| Crystal | Case | Method | Remark | Core-level Ru 3d5/2 binding energy (from the Fermi level, calibrated to one measured line) [eV] | Core-level Ru 3d5/2 binding-energy shift (relative to the substrate's own line) [eV] |
|---|---|---|---|---|---|
| bare Ru(0001) surface | surface Ru atom (bonded to 9 Ru, and to 2 C of the adsorbate; level with the adsorbate-free surface's top heavy atom; one of 3 alike) beside the adsorbed product of the step RuCp2 → Ru(C5H5)* + C5H5*, coverage 0.99 per nm² | PBEsol ΔSCF on r2SCAN+rVV10 geometries | its lab check passed, but had no case like this; the product may have lower forms | 279.74 | -0.25 |